formula  functional  d_min(C–Si), adsorbate C to surface Si [Å]  d_min(C–Mo), adsorbate C to surface Mo [Å]  largest C-C bond length inside the adsorbate [Å]  C–H bond length in the adsorbate [Å]
CH2CHC surface species on a Mo5Si3(110) slab with silicon termination  rev-vdW-DF2  1.92  2.10  1.52  1.10